formula	space group	functional	remark	result
C₁₂H₈CuN₄O₂	P2₁, monoclinic	HSE06	-	highest Cu on-site moment magnitude within atom-centered spheres 0.71 μ_B
Cs₃SrNi₂F₉	P3̄m1, trigonal	HSE06	-	highest Ni on-site moment magnitude within atom-centered spheres 1.76 μ_B
Li₄ZrIrO₆	C2, monoclinic	HSE06	-	highest Ir on-site moment magnitude within atom-centered spheres 0.52 μ_B
C₂H₂Cl₂Cu₂N₃	Pnna, orthorhombic	HSE06	-	highest Cu on-site moment magnitude within atom-centered spheres 0.68 μ_B
Ba3Ti4O9	C2	HSE06	-	highest Ti on-site moment magnitude within atom-centered spheres 0.65 μ_B
Mn₂P₃O₁₀	P1̄, triclinic	HSE06	-	highest Mn on-site moment magnitude within atom-centered spheres 4.12 μ_B
CaCmV₂O₆	Pc, monoclinic	HSE06	-	largest absolute value of the integrated magnetization in a Cm atomic sphere 6.43 μ_B; highest V on-site moment magnitude within atom-centered spheres 1.45 μ_B
TiBr₃	P1̄, triclinic	HSE06	-	highest Ti on-site moment magnitude within atom-centered spheres 0.87 μ_B
Sr₂CrTaO₆	I4/m, tetragonal	HSE06	-	highest Cr on-site moment magnitude within atom-centered spheres 2.42 μ_B
Ce3Pm4SmN8	R-3m	HSE06	4f moments left out	highest Ce on-site moment magnitude within atom-centered spheres 0.82 μ_B
Mg₂NiTa₂O₈	C2/c, monoclinic	HSE06	-	highest Ni on-site moment magnitude within atom-centered spheres 1.73 μ_B
Ba₂AcMoO₆	P2₁/c, monoclinic	HSE06	-	highest Mo on-site moment magnitude within atom-centered spheres 0.52 μ_B